Calculated properties

compound & space group & system & method & volume [Å³/atom] \\
\hline
orthorhombic SrYMg₄Pt₂ & Amm2, no. 38 & [100] axis strained uniaxially by -2% & MACE-MPA-0 (machine-learned potential) & 23.1 \\